Simulation summary

| compound | space group | system | functional | remark | calculated E_gap [eV] |
|---|---|---|---|---|---|
| FeInSc3 | Pm-3m | constrained to the La3FeIn lattice | r2SCAN meta-GGA | - | 0.0 |
| CrZn3 | I4/mmm | non-spin-polarized | HSE06 hybrid DFT | - | 0.0 |
| TiRh4Zn2Ge | P4/mmm | P4/mmm order with 100% unlike pairs | HISS | - | 0.0 |
| BiFeO3 | R3c | - | HSE06 hybrid DFT | not the ground state; doubtful | 1.9 |
| MgTiGa2 | P4/mmm | - | TM | - | 0.0 |
| Ir3Ni2Pt | P3m1 | - | DFT-LDA | - | 0.0 |
| C3H6N6O5 | P21/c | - | HSE06+D3(BJ) | - | 3.4 |
| O9PbSi4 | C2 | - | evGW@r²SCAN | - | 5.7 |